Calculated properties

At the r2SCAN level, TaNbN2 (Pmm2) (Pmm2 order with 33% unlike pairs) (remark: doubtful: it includes the strain energy of another functional's geometry) shows a total energy minus that of the Pmm2 configuration in which 17% of pairs are unlike of -1.195 meV atom⁻¹.